Computed values

compound, symmetry, system, theory, remark, result
ZrSi2 (zirconium disilicide), #63, "diffusion of interstitial argon, relaxed Ar substitutes for Si and expels it, transport along [100] (fastest), at 1 bar of Ar, treated as a dilute solution with no compound forming", RPBE + harmonic transition-state theory on rescaled r2SCAN geometries and vibrations, "not checked against measurements; the small cell strains the saddle, raising its energy; one saddle of the network is mostly a move of host atoms, with an assumed prefactor; reaching this path from the most stable site may cost more", log10 of the permeability in atoms/(m s) (100 °C) -108.2; log10 of the permeability in atoms/(m s) (400 °C) -53.3; log10 of the permeability in atoms/(m s) (800 °C) -27.8
TiSi2 (titanium disilicide), #63, "diffusion of interstitial chlorine, via kick-out of Si by Cl, along the fastest direction [001], p(Cl2) = 1 bar, assuming a dilute solution and no compound formation", r2SCAN + harmonic transition-state theory, "not checked against measurements; one hop wasn't confirmed by a DFT saddle, so a barrier may be higher; reaching this path from the most stable site may cost more", log10 of the permeability in atoms/(m s) (100 °C) -75.9; log10 of the permeability in atoms/(m s) (400 °C) -34.1; log10 of the permeability in atoms/(m s) (800 °C) -14.7
Mo3Si, Pm-3n, "Ar migration by the interstitial mechanism, under 1 bar of Ar, as if the solution stayed dilute and no compound formed", RPBE + harmonic transition-state theory on rescaled r2SCAN geometries and vibrations, "not checked against measurements; the small cell strains the interstitial, raising its energy", log10 of the permeability in atoms/(m s) (100 °C) -174.0; log10 of the permeability in atoms/(m s) (400 °C) -89.8; log10 of the permeability in atoms/(m s) (800 °C) -50.7
NbAl3 (niobium trialuminide), #139, "diffusion of interstitial helium, highest value over in-plane directions of (001), 1 bar of He, hypothetical dilute solution without any compound forming", r2SCAN + harmonic transition-state theory, "not checked against measurements; one hop wasn't confirmed by a DFT saddle, so a barrier may be higher", log10 of the permeability in atoms/(m s) (100 °C) -48.4; log10 of the permeability in atoms/(m s) (400 °C) -19.5; log10 of the permeability in atoms/(m s) (800 °C) -6.1
Ti2CN, #141, "diffusion of interstitial boron, fastest diffusion direction, in the (001) plane, p(B2H6) = p(H2) = 1 bar, assuming a dilute solution and no compound formation", PBEsol + harmonic transition-state theory on rescaled r2SCAN geometries and vibrations, not checked against measurements, log10 of the permeability in atoms/(m s) (100 °C) -33.5; log10 of the permeability in atoms/(m s) (400 °C) -6.4; log10 of the permeability in atoms/(m s) (800 °C) 6.3
TaC (tantalum carbide), #225, "diffusion of interstitial sulfur, lowest-energy state has S occupying a C site with that C displaced, S2 partial pressure 1 bar, assuming dilute solution and no compound", RPBE + harmonic transition-state theory on rescaled r2SCAN geometries and vibrations, "not checked against measurements; the small cell strains the interstitial, raising its energy; the small cell strains the saddle, raising its energy", log10 of the permeability in atoms/(m s) (100 °C) -109.4; log10 of the permeability in atoms/(m s) (400 °C) -52.9; log10 of the permeability in atoms/(m s) (800 °C) -26.7
ZrN (zirconium nitride), #225, "diffusion of interstitial phosphorus, resting configuration: P substitutes for N and expels it, in 1 bar PH3 + 1 bar H2, ideal dilute solution without compound formation", r2SCAN+rVV10 + harmonic transition-state theory on rescaled r2SCAN geometries and vibrations, "not checked against measurements; the small cell strains the saddle, raising its energy", log10 of the permeability in atoms/(m s) (100 °C) -91.2; log10 of the permeability in atoms/(m s) (400 °C) -40.1; log10 of the permeability in atoms/(m s) (800 °C) -16.3
MoN (molybdenum mononitride), #62, "diffusion of interstitial chlorine, in its stable configuration Cl displaces N and occupies its site, along [010], where diffusion is fastest, Cl2 pressure of 1 bar, dilute limit assumed, compound formation neglected", r2SCAN+rVV10 + harmonic transition-state theory on rescaled r2SCAN geometries and vibrations, "not checked against measurements; the defect's cell may have distorted, which slightly raises its energy; the small cell strains the interstitial, raising its energy; the small cell strains the saddle, raising its energy; an unconverged hop may be higher; a lower path may have been missed", log10 of the permeability in atoms/(m s) (100 °C) -128.1; log10 of the permeability in atoms/(m s) (400 °C) -63.4; log10 of the permeability in atoms/(m s) (800 °C) -33.3
Ti (titanium), #194, "diffusion of interstitial helium, at 1 bar He, parallel to [001] (fastest direction), dilute-solution model ignoring compound formation", PBEsol + harmonic transition-state theory on rescaled r2SCAN geometries and vibrations, not checked against measurements, log10 of the permeability in atoms/(m s) (100 °C) -24.6; log10 of the permeability in atoms/(m s) (400 °C) -5.9; log10 of the permeability in atoms/(m s) (800 °C) 2.8
NiSi, Pnma, "Br migration by the interstitial mechanism, at rest Br takes a site of Si and pushes that atom out, in the fastest direction, along [010], under 1 bar each of HBr and H2, as if the solution stayed dilute and no compound formed", r2SCAN + harmonic transition-state theory, "not checked against measurements; the small cell strains the interstitial, raising its energy; the small cell strains the saddle, raising its energy; one saddle of the network is mostly a move of host atoms, with an assumed prefactor; reaching this path from the most stable site may cost more", log10 of the permeability in atoms/(m s) (100 °C) -91.6; log10 of the permeability in atoms/(m s) (400 °C) -43.4; log10 of the permeability in atoms/(m s) (800 °C) -20.9
HfC (hafnium carbide), #225, "diffusion of interstitial boron, P_B2H6 = P_H2 = 1 bar, hypothetical dilute solution with compound formation suppressed", PBEsol + harmonic transition-state theory on rescaled r2SCAN geometries and vibrations, not checked against measurements, log10 of the permeability in atoms/(m s) (100 °C) -19.2; log10 of the permeability in atoms/(m s) (400 °C) 1.7; log10 of the permeability in atoms/(m s) (800 °C) 11.4
Ti2AlC, #194, "diffusion of interstitial phosphorus, fastest diffusion direction, in the (001) plane, p(PH3) = p(H2) = 1 bar, assuming a dilute solution and no compound formation", r2SCAN + harmonic transition-state theory, "not checked against measurements; beyond the dilute limit, so only a formal value", log10 of the permeability in atoms/(m s) (100 °C) 24.6; log10 of the permeability in atoms/(m s) (400 °C) 24.0; log10 of the permeability in atoms/(m s) (800 °C) 23.9
TiB2 (titanium diboride), #191, "diffusion of interstitial fluorine, parallel to the (001) plane, where diffusion is fastest, p(F2) = 1 bar, dilute limit, compound formation neglected", PBEsol + harmonic transition-state theory on rescaled r2SCAN geometries and vibrations, not checked against measurements, log10 of the permeability in atoms/(m s) (100 °C) -51.0; log10 of the permeability in atoms/(m s) (400 °C) -20.2; log10 of the permeability in atoms/(m s) (800 °C) -5.9
RuTi, #221, "diffusion of interstitial chlorine, exposed to Cl2 at 1 bar, extrapolated from infinite dilution, ignoring compound formation", r2SCAN+rVV10 + harmonic transition-state theory on rescaled r2SCAN geometries and vibrations, not checked against measurements, log10 of the permeability in atoms/(m s) (100 °C) -67.8; log10 of the permeability in atoms/(m s) (400 °C) -29.7; log10 of the permeability in atoms/(m s) (800 °C) -12.0
V2N, P-31m, "F migration by the interstitial mechanism, in the fastest direction, within the (001) plane, under 1 bar of F2, as if the solution stayed dilute and no compound formed", PBEsol + harmonic transition-state theory on rescaled r2SCAN geometries and vibrations, not checked against measurements; reaching this path from the most stable site may cost more, log10 of the permeability in atoms/(m s) (100 °C) 12.3; log10 of the permeability in atoms/(m s) (400 °C) 14.5; log10 of the permeability in atoms/(m s) (800 °C) 15.7
Au, Fm-3m, "Cl migration by the interstitial mechanism, under 1 bar of Cl2, as if the solution stayed dilute and no compound formed", r2SCAN+rVV10 + harmonic transition-state theory on rescaled r2SCAN geometries and vibrations, "not checked against measurements; the small cell strains the interstitial, raising its energy; the small cell strains the saddle, raising its energy; the barrier differs much at the rougher settings that chose the path", log10 of the permeability in atoms/(m s) (100 °C) -27.3; log10 of the permeability in atoms/(m s) (400 °C) -6.9; log10 of the permeability in atoms/(m s) (800 °C) 2.7
TiSi, Pnma, "He migration by the interstitial mechanism, in the fastest direction, along [010], under 1 bar of He, as if the solution stayed dilute and no compound formed", r2SCAN+rVV10 + harmonic transition-state theory on rescaled r2SCAN geometries and vibrations, not checked against measurements, log10 of the permeability in atoms/(m s) (100 °C) -42.2; log10 of the permeability in atoms/(m s) (400 °C) -16.4; log10 of the permeability in atoms/(m s) (800 °C) -4.4
Ti2AlN, #194, "diffusion of interstitial boron, fastest diffusion direction, in the (001) plane, p(B2H6) = p(H2) = 1 bar, assuming a dilute solution and no compound formation", PBEsol + harmonic transition-state theory on rescaled r2SCAN geometries and vibrations, not checked against measurements, log10 of the permeability in atoms/(m s) (100 °C) 1.1
Nb (niobium), #229, "diffusion of interstitial chlorine, P_HCl = P_H2 = 1 bar, hypothetical dilute solution with compound formation suppressed", r2SCAN+rVV10 + harmonic transition-state theory on rescaled r2SCAN geometries and vibrations, not checked against measurements, log10 of the permeability in atoms/(m s) (100 °C) -17.8; log10 of the permeability in atoms/(m s) (400 °C) -2.3; log10 of the permeability in atoms/(m s) (800 °C) 5.0
TiC (titanium carbide), #225, "diffusion of interstitial sulfur, resting configuration: S substitutes for C and expels it, in 1 bar H2S + 1 bar H2, ideal dilute solution without compound formation", r2SCAN + harmonic transition-state theory, "not checked against measurements; the lowest interstitial has a host atom off its site, which may take a high barrier to reach; in the undisturbed crystal it would dissolve less, bind to vacancies much more strongly and perhaps move faster; a lower path may have been missed; reaching this path from the most stable site may cost more", log10 of the permeability in atoms/(m s) (100 °C) -100.2; log10 of the permeability in atoms/(m s) (400 °C) -46.7; log10 of the permeability in atoms/(m s) (800 °C) -21.8
Pd, Fm-3m, "P migration by the interstitial mechanism, under 1 bar of P2, as if the solution stayed dilute and no compound formed", RPBE + harmonic transition-state theory on rescaled r2SCAN geometries and vibrations, "not checked against measurements; run without spin, though r2SCAN would give the crystal moments; beyond the dilute limit, so only a formal value", log10 of the permeability in atoms/(m s) (100 °C) 25.7; log10 of the permeability in atoms/(m s) (400 °C) 22.3; log10 of the permeability in atoms/(m s) (800 °C) 20.8
W (tungsten), #223, "diffusion of interstitial phosphorus, P_PH3 = P_H2 = 1 bar, hypothetical dilute solution with compound formation suppressed", r2SCAN + harmonic transition-state theory, not checked against measurements, log10 of the permeability in atoms/(m s) (100 °C) -35.9; log10 of the permeability in atoms/(m s) (400 °C) -9.6; log10 of the permeability in atoms/(m s) (800 °C) 2.7
NbSi2 (niobium disilicide), #180, "diffusion of interstitial oxygen, fastest diffusion direction, in the (001) plane, p(H2O) = p(H2) = 1 bar, assuming a dilute solution and no compound formation", RPBE + harmonic transition-state theory on rescaled r2SCAN geometries and vibrations, not checked against measurements; reaching this path from the most stable site may cost more, log10 of the permeability in atoms/(m s) (100 °C) -17.4; log10 of the permeability in atoms/(m s) (400 °C) -1.0; log10 of the permeability in atoms/(m s) (800 °C) 7.0
V2AlC, P63/mmc, "O migration by the interstitial mechanism, in the fastest direction, within the (001) plane, under 1 bar each of H2O and H2, as if the solution stayed dilute and no compound formed", RPBE + harmonic transition-state theory on rescaled r2SCAN geometries and vibrations, "not checked against measurements; one saddle of the network is mostly a move of host atoms, with an assumed prefactor; beyond the dilute limit, so only a formal value", log10 of the permeability in atoms/(m s) (100 °C) 1.1; log10 of the permeability in atoms/(m s) (400 °C) 9.6; log10 of the permeability in atoms/(m s) (800 °C) 13.7
W2C (ditungsten carbide), #162, "diffusion of interstitial chlorine, fastest diffusion direction, in the (001) plane, p(HCl) = p(H2) = 1 bar, assuming a dilute solution and no compound formation", r2SCAN + harmonic transition-state theory, not checked against measurements; reaching this path from the most stable site may cost more, log10 of the permeability in atoms/(m s) (100 °C) -85.0; log10 of the permeability in atoms/(m s) (400 °C) -39.8; log10 of the permeability in atoms/(m s) (800 °C) -18.7
NbC, Fm-3m, "F migration by the interstitial mechanism, at rest F takes a site of C and pushes that atom out, under 1 bar of F2, as if the solution stayed dilute and no compound formed", r2SCAN+rVV10 + harmonic transition-state theory on rescaled r2SCAN geometries and vibrations, "not checked against measurements; the defect's cell may have distorted, which slightly raises its energy; one saddle of the network is mostly a move of host atoms, with an assumed prefactor", log10 of the permeability in atoms/(m s) (100 °C) -27.5; log10 of the permeability in atoms/(m s) (400 °C) -7.4; log10 of the permeability in atoms/(m s) (800 °C) 2.1